| Formula | Symmetry | Method | Result |
|---|---|---|---|
| Sr2Ir2Al | Immm | DFT-r2SCAN | 5d-projected electron count per Ir site in the occupied bands 8.4; centre of gravity of the occupied Ir 5d states with respect to the Fermi energy -2.25 eV; 3p-projected electron count per Al site in the occupied bands 2.3; centre of gravity of the occupied Al 3p states with respect to the Fermi energy -2.94 eV |
| Sc4SiSe2 | Cmcm | DFT-r2SCAN | 3d-projected electron count per Sc site in the occupied bands 1.9; centre of gravity of the occupied Sc 3d states with respect to the Fermi energy -2.24 eV; 3p-projected electron count per Si site in the occupied bands 3.5; centre of gravity of the occupied Si 3p states with respect to the Fermi energy -2.30 eV; 4p-projected electron count per Se site in the occupied bands 4.7; centre of gravity of the occupied Se 4p states with respect to the Fermi energy -5.11 eV |
| Ba2Pd6AlAs | R-3m | DFT-r2SCAN | 4s-projected electron count per As site in the occupied bands 1.5; centre of gravity of the occupied As 4s states with respect to the Fermi energy -11.74 eV; 4p-projected electron count per As site in the occupied bands 3.9; centre of gravity of the occupied As 4p states with respect to the Fermi energy -3.47 eV |
| LaRhBi | P-62m | DFT-r2SCAN | 5d-projected electron count per La site in the occupied bands 2.1; centre of gravity of the occupied La 5d states with respect to the Fermi energy -2.61 eV; 4f-projected electron count per La site in the occupied bands 0.2; centre of gravity of the occupied La 4f states with respect to the Fermi energy -1.90 eV; 4d-projected electron count per Rh site in the occupied bands 8.4; centre of gravity of the occupied Rh 4d states with respect to the Fermi energy -2.32 eV |
| Ba3Co3(TeO6)(PO4)2 | P321 | r²SCAN+U | 5p-projected electron count per Ba site in the occupied bands 5.9; DOS-weighted average of E − E_VBM over occupied Ba 5p states -11.28 eV; 3d-projected electron count per Co site in the occupied bands 7.2; DOS-weighted average of E − E_VBM over occupied Co 3d states -2.50 eV; 3p-projected electron count per P site in the occupied bands 1.1; DOS-weighted average of E − E_VBM over occupied P 3p states -6.14 eV |
| ZrTi2Ni3PdAs4 | Pm | DFT-r2SCAN | 4d-projected electron count per Pd site in the occupied bands 9.2; centre of gravity of the occupied Pd 4d states with respect to the Fermi energy -3.89 eV; 4s-projected electron count per As site in the occupied bands 1.6; centre of gravity of the occupied As 4s states with respect to the Fermi energy -12.24 eV; 4p-projected electron count per As site in the occupied bands 3.8; centre of gravity of the occupied As 4p states with respect to the Fermi energy -4.41 eV |
| Cr2AlB2 MAB phase | - | DFT-r2SCAN | 3d-projected electron count per Cr site in the occupied bands 5.3; centre of gravity of the occupied Cr 3d states with respect to the Fermi energy -2.45 eV; 3p-projected electron count per Al site in the occupied bands 2.0; centre of gravity of the occupied Al 3p states with respect to the Fermi energy -4.40 eV; 2p-projected electron count per B site in the occupied bands 2.5; centre of gravity of the occupied B 2p states with respect to the Fermi energy -5.43 eV |
| La7Pt2Te2 | Imm2 | DFT-r2SCAN | 5s-projected electron count per Te site in the occupied bands 1.6; centre of gravity of the occupied Te 5s states with respect to the Fermi energy -11.94 eV; 5p-projected electron count per Te site in the occupied bands 4.4; centre of gravity of the occupied Te 5p states with respect to the Fermi energy -3.71 eV |
| LiInI4 | P21/c | r²SCAN+rVV10 | 5s-projected electron count per In site in the occupied bands 1.0; DOS-weighted average of E − E_VBM over occupied In 5s states -5.71 eV; 5p-projected electron count per In site in the occupied bands 1.6; 5p-projected electron count per I site in the occupied bands 5.3; DOS-weighted average of E − E_VBM over occupied I 5p states -1.40 eV |
| Fe2NiRuP2 | Pmc21 | DFT-r2SCAN | 3p-projected electron count per P site in the occupied bands 3.7; centre of gravity of the occupied P 3p states with respect to the Fermi energy -5.99 eV |
| YMn6In6 | Imm2 | DFT-r2SCAN | 5p-projected electron count per In site in the occupied bands 2.5; centre of gravity of the occupied In 5p states with respect to the Fermi energy -3.10 eV |
| Sc2GeBr2 | R-3m | r²SCAN+rVV10 | 4p-projected electron count per Br site in the occupied bands 5.4; DOS-weighted average of E − E_VBM over occupied Br 4p states -4.56 eV |
| K2Pa2UTe6 | C2/m | r²SCAN+rVV10 | 5f-projected electron count per U site in the occupied bands 3.1; centre of gravity of the occupied U 5f states with respect to the Fermi energy -0.88 eV; 5s-projected electron count per Te site in the occupied bands 1.7; centre of gravity of the occupied Te 5s states with respect to the Fermi energy -11.40 eV; 5p-projected electron count per Te site in the occupied bands 4.5; centre of gravity of the occupied Te 5p states with respect to the Fermi energy -3.02 eV |
| orthorhombic perovskite yttrium orthocobaltite | - | r²SCAN+U | 4d-projected electron count per Y site in the occupied bands 1.2; DOS-weighted average of E − E_VBM over occupied Y 4d states -3.06 eV; 3d-projected electron count per Co site in the occupied bands 7.1; DOS-weighted average of E − E_VBM over occupied Co 3d states -2.17 eV; 2p-projected electron count per O site in the occupied bands 5.0; DOS-weighted average of E − E_VBM over occupied O 2p states -2.59 eV |
| FrH2AsO4 | Fdd2 | DFT-r2SCAN | 1s-projected electron count per H site in the occupied bands 0.3; DOS-weighted average of E − E_VBM over occupied H 1s states -6.38 eV; 4s-projected electron count per As site in the occupied bands 0.6; DOS-weighted average of E − E_VBM over occupied As 4s states -8.33 eV; 4p-projected electron count per As site in the occupied bands 1.2; DOS-weighted average of E − E_VBM over occupied As 4p states -4.24 eV |
| VCo | Pm-3m | DFT-r2SCAN | 3d-projected electron count per V site in the occupied bands 4.0; centre of gravity of the occupied V 3d states with respect to the Fermi energy -2.10 eV; 3d-projected electron count per Co site in the occupied bands 7.7; centre of gravity of the occupied Co 3d states with respect to the Fermi energy -2.71 eV |